amorphous SiO2 with a surface OH density of 4.1 nm⁻², reaction (O)2Zr(C5H5)(NMe2)* + H2O → (O)2Zr(C5H5)(OH)* + HNMe2 (co-reactant's ligand exchange; following O-H* + ZrCp(NMe2)3 → O-Zr(C5H5)(NMe2)2* + HNMe2 and then O-H* + O-Zr(C5H5)(NMe2)2* → (O)2Zr(C5H5)(NMe2)* + HNMe2; the grafted Zr is bonded to two O of the surface), computational cell spanning 1.45 nm^2
functional: r2SCAN+rVV10
remark: one patch of a glass that a learned potential made; the reference surface relaxed to a lower form
highest occupied level of the slab (before the step, relative to vacuum): -5.46 eV
lowest unoccupied level of the slab (before the step, relative to vacuum): -1.43 eV
change in the cell's outward dipole (at the transition state, from the surface before the step): -0.06 e Å
Hirshfeld charge of the reacting Zr atom (at the transition state): 1.02 e